Computed values

a shorted capacitor of wurtzite AlN (0001) between Al(110) electrodes, 8 cation planes thick, fcc Al strained to fit the film, abrupt single-domain model; r²SCAN+rVV10 (remark: this method missed its lab check; includes any change in the interface's bonding); electron barrier change ΔΦn upon polarization switching (away from the electrode minus toward it) -0.04 eV; Φn(P away from electrode) − Φn(P toward electrode), scaled to a thick film -0.04 eV; effective screening length λ_eff -0.001 Å